Simulation summary

We ran DFT (r2SCAN) on ScMgPd4In2 [R-3m, No. 166] and found that its width of hyperbolic range is 0.00 eV and its mean interband ε2 from 800 to 2500 nm is 30.
We ran DFT (r2SCAN) on FeCo3Ga2 [P4/mmm] and found that its resistivity times mean free path along worst axis is 21.6 ×10⁻¹⁶ Ω m² and its spin polarisation of current is 49 %.
When NbV2W3Mo6 [Cmmm, No. 65] is calculated with DFT (r2SCAN), the interband ε2 (0.5 eV) is 64, the interband ε2 (0.75 eV) is 42, the interband ε2 (1 eV) is 38, the interband ε2 (1.25 eV) is 37, the interband ε2 (1.5 eV) is 34 and the interband ε2 (2 eV) is 26.
When UCoAs2 [P4/nmm, No. 129] is calculated with DFT (r2SCAN), the reflectance (450 nm) is 51 %, the reflectance (550 nm) is 48 %, the reflectance (633 nm) is 53 % and the reflectance (650 nm) is 54 %.